Calculated properties

compound, symmetry, case, theory, root-mean-square displacement of Hg along one axis at 298 K by r2SCAN [Å]
defect chalcopyrite HgGa₂S₄, I4̄, element: Hg, "r2SCAN, harmonic", 0.141